Calculated properties

When orthorhombic Gd4PtHg2Ga (Pmmm) is calculated with DFT-PBEsol, the volume per atom is 23 A^3/atom.
When triclinic C14H10In2Cl4O4 (P-1) (cell parameters taken from C14H10Al2Cl4O4) is calculated with r²SCAN+D3(BJ), the average nearest-neighbor distance is 1.346 angstrom and the average In-site bond length (2 nearest neighbors) is 2.230 angstrom.
We ran DFT-r2SCAN on tetragonal Nb3Si2 (P4/mbm) ((100) plane strained biaxially by -0.8%) and found that its computed band gap is 0.0 eV.
We ran r²SCAN+rVV10 on tetragonal Cu4NiAl5 (P4/mmm) and found that its volume per atom is 13 A^3/atom.
When trigonal PdAu2In2 (P-3m1) is calculated with DFT-r2SCAN, the DOS within ~0.2 eV of E_F is 0.356 states/eV per atom.
When tetragonal NbMo7 (P4/mmm) is calculated with DFT-r2SCAN, the volume per atom is 16 A^3/atom.
We ran HLE17 on trigonal Sn3HfS3Se5 (P3m1) and found that its median optical excitation energy is 4.642 eV.
When triclinic BaAg2ZrTeS2Se (P1) is calculated with DFT-r2SCAN, the computed band gap is 1.6 eV.
We ran DFT-r2SCAN on Pb3SnCd2Te6 (P-3m1) and found that its volume per atom is 32 A^3/atom.
When Co4CuRhAl2 (Cmmm) is calculated with rMS-RPBEl, the net magnetic moment μ is 0.8 μB/atom.
We ran DFT-r2SCAN on hexagonal Rh3Ni (P63/mmc) and found that its DOS within ~0.2 eV of E_F is 1.011 states/eV per atom, its spin polarisation of the electronic states near the Fermi level is -27.76 % and its maximum local spin moment is 1.077 μB.
When monoclinic Ba2BiSbO2Te3 (Cm) is calculated with DFT-r2SCAN, the computed smallest direct gap is 1.245 eV.